Simulation summary

## orthorhombic NiGe (space group Pnma), (001) surface, 11.5 Å film
DFT-PBEsol results
work function: 4.45 eV

## L10 PdAu (space group P4/mmm)
DFT-r2SCAN results
volume: 16.2 Å³ per atom

## BaPtSb (space group P$\bar{6}$m2), copper incorporated on the platinum sublattice (Cu$_\text{Pt}$), 1 in 8
DFT-PBE results
lattice constant a: 4.589 Å
lattice constant c: 4.959 Å
mean distance from the doped site to its 3 nearest neighbours: 2.588 Å
change in volume per atom: -0.200 %

## ordered Sn$_{0.5}$Si$_{0.5}$C(11$\bar{2}$0) (space group P3m1), 6.7 Å film
PBE+D3(BJ) results
ionization potential: 4.92 eV

## ordered Zr$_{0.2}$Ti$_{0.8}$N (space group C2/m), neutral vacancy on the titanium sublattice (V$_\text{Ti}$) (site 2 of 2), 30-atom cell
DFT-PBEsol results
density of states within about 0.4 eV of the Fermi level: 0.330 states/eV per atom

## Al$_2$In$_3$P$_3$Sb$_2$ (space group Cm)
DFT-r2SCAN results
energy of formation: -0.36 eV per atom

## CaCdCl$_4$ (space group C2/m)
PBEsol+D3(BJ) results
mean electron mass: 0.47 electron masses

## Sr2HfTiO6 (space group I4/m), (100) surface, 11.2 Å film
SevenNet-0 (machine-learned potential) results
surface energy: 1.01 J/m²

## SnSi$_3$CGe$_3$ (space group R3m), neutral antisite carbon on the silicon sublattice (C$_\text{Si}$), 32-atom cell, from the pure elements
SevenNet-0 (machine-learned potential) results
defect formation energy: 1.95 eV

## CaMgS$_2$ (space group R$\bar{3}$m)
PET-MAD-S 1.6 (machine-learned potential) results
energy of formation: -2.08 eV per atom

## Y$_2$TaNbO$_8$ (space group C2)
SevenNet-l3i5 (machine-learned potential) results
shear modulus (Hill average): 59.61 GPa
Young's modulus (Hill average): 156.4 GPa
highest zone-centre vibration of the computed cell: 786.1 cm⁻¹
energy of mixing from YNbO4 and YTaO4 in the C2/c structure: 0.364 meV/atom
Poisson's ratio (Hill average): 0.312
longitudinal speed of sound in a polycrystal: 5.876 km/s

## PbCdTe$_2$ (space group R$\bar{3}$m)
PET-MAD-S 1.6 (machine-learned potential) results
remark: without LO-TO splitting
top optical phonon: 113 cm⁻¹

## HfNbCN (space group R3m), neutral Hf vacancy, 28-atom cell
DFT (LDA) results
mean outward shift of the defect site's first shell of neighbours: 0.068 Å
largest shift of a host atom: 0.146 Å

## GeSi$_3$C$_3$Sn (space group P3m1)
PBEsol+D3 results
density of states within about 0.2 eV of the Fermi level: 0.150 states/eV per atom

## ordered TiSi$_{0.5}$Ge$_{0.5}$(100) (space group C2/m), 4.3 Å film
DFT-r2SCAN results
work function: 3.64 eV

## LiSrSb (space group Pnma), selenium incorporated on the antimony sublattice (Se$_\text{Sb}$), 1 in 8
DFT-r2SCAN results
substitution energy: -0.24 eV

## wurtzite AlN (space group P6$_3$mc), neutral native aluminum interstitial (Al$_\text{i}$), 48-atom cell, N-rich
DFT-PBE results
remark: doubtful: it includes the strain energy of another functional's geometry
defect formation energy: 12.78 eV

## β-GaS, two-dimensional (2D) nanosheet, 1 layer
HSE06@PBE results
electron affinity: 3.49 eV

## InGaNAs(11$\bar{2}$0) (space group P3m1), 7.6 Å film
DFT-PBE results
electron affinity: 4.56 eV

## Bi$_2$Se(10$\bar{1}$0) (space group P$\bar{3}$m1), 3.6 Å film
r2SCAN+D3(BJ)-ATM results
remark: doubtful
density of states within about 0.2 eV of the Fermi level: 0.211 states/eV per atom

## Mg$_3$AsP (space group Cmme)
SevenNet-0 (machine-learned potential) results
shear modulus (Hill average): 30.53 GPa
Young's modulus (Hill average): 77.15 GPa
highest zone-centre vibration of the computed cell: 323.4 cm⁻¹
Poisson's ratio (Hill average): 0.264
longitudinal speed of sound in a polycrystal: 6.078 km/s
transverse speed of sound in a polycrystal: 3.444 km/s

## Ag3InBi2O6 (space group C2/m)
SevenNet-0 (machine-learned potential) results
highest zone-centre vibration of the computed cell: 483.4 cm⁻¹

## tetragonal AgI (space group P4/nmm), two-dimensional (2D) nanosheet, 3 layers
r2SCAN+rVV10 results
electron affinity: 3.90 eV

## YInN$_2$ (space group P4/mmm), neutral native indium interstitial (In$_\text{i}$), 32-atom cell
rev-vdW-DF2 results
density of states within about 0.4 eV of the Fermi level: 0.116 states/eV per atom

## AuCrV2O7 (space group C2), neutral O vacancy (next to 1 Au, 1 Cr and 1 V), 33-atom cell, from the pure elements
DFT-PBEsol results
defect formation energy: 3.10 eV

## HfZrBr$_7$Cl (space group P1)
optB88-vdW results
volume: 31.6 Å³ per atom

## ordered TaAs$_{0.5}$P$_{0.5}$ (space group Imm2)
DFT-PBE results
bulk modulus: 190 GPa

## HfSnO$_4$ (space group C2/m)
optB88-vdW results
volume: 14.4 Å³ per atom

## inverse spinel Zn$_2$SnO$_4$ (space group Imma)
HSE06@PBE results
calculated widest gap near the Fermi level: 2.592 eV
calculated gap between filled and empty levels: 2.592 eV

## GeSiN$_2$O(001) (space group P2$_1$), 14.4 Å film
DFT (LDA) results
electron affinity: 4.03 eV

## corundum-type In$_2$O$_3$ (space group R$\bar{3}$c), nitrogen incorporated on the oxygen sublattice (N$_\text{O}$), 16.7% N
DFT-r2SCAN results
lattice constant a: 5.578 Å
lattice constant c: 14.64 Å
mean distance from the doped site to its 4 nearest neighbours: 2.250 Å
change in volume per atom: 1.998 %

## FeI$_2$ (space group P$\bar{3}$m1), two-dimensional (2D) nanosheet, 2 layers
rVV10 results
work function: 5.21 eV